Computed values

Hf6CrAs2 (P-62m) was studied in DFT (r2SCAN), where its average QTAIM atomic volume of Hf equals 17.2 Å³, its average QTAIM atomic volume of Cr equals 20.0 Å³ and its average QTAIM atomic volume of As equals 24.5 Å³.
Within r²SCAN+rVV10, Sr2RhIrSi2 (P-4m2) is found to have an average QTAIM atomic volume of Sr of 25.3 Å³, an average QTAIM atomic volume of Rh of 19.3 Å³, an average QTAIM atomic volume of Ir of 23.5 Å³ and an average QTAIM atomic volume of Si of 26.0 Å³.
Mn3 O12 Si3 V2 (No. 2) was studied in r²SCAN+U, where its average QTAIM atomic volume of Mn equals 10.1 Å³, its average QTAIM atomic volume of V equals 7.7 Å³, its average QTAIM atomic volume of Si equals 2.8 Å³ and its average QTAIM atomic volume of O equals 12.8 Å³.
Bi1 Cu1 O1 S1 (No. 129) was studied in DFT (r2SCAN), where its average QTAIM atomic volume of Bi equals 18.3 Å³, its average QTAIM atomic volume of Cu equals 12.2 Å³, its average QTAIM atomic volume of O equals 12.1 Å³ and its average QTAIM atomic volume of S equals 21.7 Å³.
Ca1 Ni5 (No. 74) was studied in DFT (r2SCAN), where its average QTAIM atomic volume of Ca equals 12.2 Å³ and its average QTAIM atomic volume of Ni equals 13.6 Å³.
Within r²SCAN+rVV10, I4 In1 Na1 Rb2 (No. 10) is found to have an average QTAIM atomic volume of Rb of 30.2 Å³, an average QTAIM atomic volume of Na of 11.2 Å³, an average QTAIM atomic volume of In of 32.5 Å³ and an average QTAIM atomic volume of I of 59.1 Å³.
Pd3S2 (R32) was studied in DFT (r2SCAN), where its average QTAIM atomic volume of Pd equals 16.7 Å³ and its average QTAIM atomic volume of S equals 17.8 Å³.
Li2 Mn2 Ni1 O6 (No. 64) was studied in r²SCAN+U, where its average QTAIM atomic volume of Li equals 3.2 Å³, its average QTAIM atomic volume of Ni equals 8.7 Å³, its average QTAIM atomic volume of Mn equals 6.6 Å³ and its average QTAIM atomic volume of O equals 13.3 Å³.
Cu1 Hf4 In1 (No. 123) was studied in DFT (r2SCAN), where its average QTAIM atomic volume of Hf equals 19.2 Å³, its average QTAIM atomic volume of Cu equals 18.8 Å³ and its average QTAIM atomic volume of In equals 26.3 Å³.
Within DFT (r2SCAN), Ir1 Ni1 Zr2 (No. 38) is found to have an average QTAIM atomic volume of Zr of 13.9 Å³, an average QTAIM atomic volume of Ni of 18.2 Å³ and an average QTAIM atomic volume of Ir of 24.4 Å³.
Au2 Pd9 Zn1 (No. 123) was studied in DFT (r2SCAN), where its average QTAIM atomic volume of Pd equals 15.2 Å³, its average QTAIM atomic volume of Au equals 17.2 Å³ and its average QTAIM atomic volume of Zn equals 11.1 Å³.
Within DFT (r2SCAN), Sc1 Sn2 Zr2 (No. 127) is found to have an average QTAIM atomic volume of Sc of 13.9 Å³, an average QTAIM atomic volume of Zr of 19.6 Å³ and an average QTAIM atomic volume of Sn of 31.3 Å³.
C5 S1 Sc12 (No. 12) was studied in DFT (r2SCAN), where its average QTAIM atomic volume of Sc equals 17.1 Å³, its average QTAIM atomic volume of C equals 19.8 Å³ and its average QTAIM atomic volume of S equals 24.3 Å³.
Au3 Ba8 Pt2 (No. 12) was studied in DFT (r2SCAN), where its average QTAIM atomic volume of Ba equals 42.6 Å³, its average QTAIM atomic volume of Pt equals 45.0 Å³ and its average QTAIM atomic volume of Au equals 46.6 Å³.
Ga2 La1 O6 Y1 (No. 26) was studied in DFT (r2SCAN), where its average QTAIM atomic volume of La equals 17.0 Å³, its average QTAIM atomic volume of Y equals 12.2 Å³, its average QTAIM atomic volume of Ga equals 6.8 Å³ and its average QTAIM atomic volume of O equals 12.0 Å³.
Mg2ZrRh3 (P4/mmm) was studied in DFT (r2SCAN), where its average QTAIM atomic volume of Mg equals 5.3 Å³, its average QTAIM atomic volume of Zr equals 12.5 Å³ and its average QTAIM atomic volume of Rh equals 23.9 Å³.
Within DFT (r2SCAN), Ag1 F6 Nb1 (No. 163) is found to have an average QTAIM atomic volume of Ag of 20.5 Å³, an average QTAIM atomic volume of Nb of 8.5 Å³ and an average QTAIM atomic volume of F of 16.2 Å³.
Within r²SCAN+rVV10, Cl6 H1 K1 Pd1 (No. 2) is found to have an average QTAIM atomic volume of K of 21.8 Å³, an average QTAIM atomic volume of Pd of 12.6 Å³, an average QTAIM atomic volume of H of 2.3 Å³ and an average QTAIM atomic volume of Cl of 27.7 Å³.
In5 Ru1 Y1 (No. 123) was studied in DFT (r2SCAN), where its average QTAIM atomic volume of Y equals 16.9 Å³, its average QTAIM atomic volume of Ru equals 21.5 Å³ and its average QTAIM atomic volume of In equals 24.3 Å³.
Within r²SCAN+rVV10, Hf1 Te5 (No. 8) is found to have an average QTAIM atomic volume of Hf of 14.4 Å³ and an average QTAIM atomic volume of Te of 36.0 Å³.
Within r²SCAN+rVV10, C8H12N2O4 (No. 2) is found to have an average QTAIM atomic volume of C of 8.5 Å³, an average QTAIM atomic volume of H of 5.2 Å³, an average QTAIM atomic volume of O of 16.9 Å³ and an average QTAIM atomic volume of N of 14.8 Å³.
Within DFT (r2SCAN), Co6 Pd1 Y12 (No. 204) is found to have an average QTAIM atomic volume of Y of 19.9 Å³, an average QTAIM atomic volume of Co of 25.3 Å³ and an average QTAIM atomic volume of Pd of 41.4 Å³.
Within DFT (r2SCAN), Ag1 Sr3 Zn1 (No. 11) is found to have an average QTAIM atomic volume of Sr of 27.1 Å³, an average QTAIM atomic volume of Ag of 58.5 Å³ and an average QTAIM atomic volume of Zn of 37.7 Å³.
Within DFT (r2SCAN), Y6Pd5Au (Immm) is found to have an average QTAIM atomic volume of Y of 15.5 Å³, an average QTAIM atomic volume of Pd of 27.5 Å³ and an average QTAIM atomic volume of Au of 29.6 Å³.